Calculated properties

Ru(dmpd)2* → Ru(CH3C(CH2)CHC(CH2)CH2)(dmpd)* + H* on Ru(10-15) at 5.9 NH per nm² precoverage (1.69 nm² cell, dmpd: 2,4-dimethylpentadienyl) was studied in rev-vdW-DF2 (remark: the layer rearranges into a higher form than its reference, and a lower one may exist; the search may have missed a lower arrangement of the layer), where its breaking C-H bond distance at the TS equals 1.44 Å, its modulus of the imaginary harmonic frequency of the transition structure on a rigid slab equals 858 cm^-1, its net atomic Bader charges summed over the adsorbate in the transition state equals -0.73 e and its zero-point energy contribution to the forward activation barrier equals -0.09 eV.
splitting of chemisorbed CH3C(CH2)OH into adsorbed CH3C(CH)OH and a hydrogen adatom on Al-terminated NiAl(100) was studied in rev-vdW-DF2 (remark: further bonds break past the saddle), where its breaking C-H bond distance at the TS equals 1.76 Å, its modulus of the imaginary harmonic frequency of the transition structure on a rigid slab equals 1065 cm^-1, its net atomic Bader charges summed over the adsorbate in the transition state equals -2.20 e and its zero-point energy contribution to the forward activation barrier equals -0.16 eV.
the reaction (EtCp)* → cyclo[C(CH2CH2)CHCHCHCH]* + H* on Ir(100) was studied in rev-vdW-DF2, where its breaking C-H bond distance at the TS equals 1.44 Å, its modulus of the imaginary harmonic frequency of the transition structure on a rigid slab equals 816 cm^-1, its net atomic Bader charges summed over the adsorbate in the transition state equals -0.11 e and its zero-point energy contribution to the forward activation barrier equals -0.15 eV.
the C2H2* + O* → CHC* + OH* step on the (100) surface of Rh was studied in rev-vdW-DF2, where its breaking C-H bond distance at the TS equals 1.36 Å, its d(H–O) at the transition state for the incipient bond equals 1.34 Å, its modulus of the imaginary harmonic frequency of the transition structure on a rigid slab equals 1668 cm^-1, its net atomic Bader charges summed over the adsorbate in the transition state equals -0.96 e and its zero-point energy contribution to the forward activation barrier equals -0.13 eV.
Within rev-vdW-DF2, CCHCH2CHCCHCHC* dissociation to CCHCHCHCCHCHC* + H* at the (111) surface of platinum is found to have a breaking C-H bond distance at the TS of 1.52 Å, a modulus of the imaginary harmonic frequency of the transition structure on a rigid slab of 1177 cm^-1, a net atomic Bader charges summed over the adsorbate in the transition state of -0.30 e and a zero-point energy contribution to the forward activation barrier of -0.20 eV.